We ran HSE06 + SOC on the Al0.8125Ga0.1875Sb–In0.0625Al0.9375Sb heterointerface, (001) orientation, at the in-plane lattice constant of In0.0625Al0.9375Sb and found that its conduction band step from Al0.8125Ga0.1875Sb to In0.0625Al0.9375Sb is 0.0542 eV, its valence band step from In0.0625Al0.9375Sb to Al0.8125Ga0.1875Sb is 0.0741 eV, its calculated bandgap of Al0.8125Ga0.1875Sb is 1.39 eV and its calculated bandgap of In0.0625Al0.9375Sb is 1.52 eV.

When the Ge–In0.375Ga0.625P heterointerface, (110) orientation, at the in-plane lattice constant of Hg0.1875Zn0.8125Se is calculated with HSE06 + SOC (remark: this method failed a lab check: barrier for electrons), the conduction band step from Ge to In0.375Ga0.625P is 0.251 eV.

We ran HSE06 + SOC on the InAs0.3125P0.6875–In0.625Ga0.375As heterointerface, (001) orientation, at the in-plane lattice constant of InP and found that its conduction band step from InAs0.3125P0.6875 to In0.625Ga0.375As is -0.224 eV, its valence band step from In0.625Ga0.375As to InAs0.3125P0.6875 is -0.260 eV, its calculated bandgap of InAs0.3125P0.6875 is 1.02 eV and its calculated bandgap of In0.625Ga0.375As is 0.536 eV.

We ran HSE06 + SOC on the GaSb–Cd0.625Mg0.375S0.125Se0.875 heterointerface, (110) orientation, at the in-plane lattice constant of InAs (remark: this method failed a lab check: barrier for electrons) and found that its conduction band step from GaSb to Cd0.625Mg0.375S0.125Se0.875 is -0.402 eV.